According to PBE0, NaLiSbNbO6 [R3] (remark: doubtful: it includes the strain energy of another functional's geometry) has an energy of mixing from Li2SbNbO6 and Na2SbNbO6 in the R3 structure of 21.53 meV/atom.
At the PBE+rVV10L level, NaLi3Sb2Nb2O12 [R3] (remark: doubtful: it includes the strain energy of another functional's geometry) shows an energy of mixing from Li2SbNbO6 and Na2SbNbO6 in the R3 structure of 18.61 meV/atom.